Calculated properties

Formula; Space group; Case; Functional; Remark; Surface energy [J m⁻²]
In5P4As(11-20) surface; R-3m; 7.7 Å film; r2SCAN+SOC; doubtful: it includes the strain energy of another functional's geometry; 0.64
La3GaO(010) surface; C2/m; 8.7 Å film; HSE06; doubtful: it includes the strain energy of another functional's geometry; 0.79
Y2CuSe(100) surface; Cmcm; 11.6 Å film; HSE06; doubtful: it includes the strain energy of another functional's geometry; 1.20
Ca3WN3(0001) surface; P63/m; 7.5 Å film; PBEsol; doubtful: the reference from which the result counts may be unsound; 0.69